With DFT (LDA), we obtain for monoclinic Ba₂Ag₂Bi₂Se₅S [Pm] a theoretical band gap of 0.39 eV.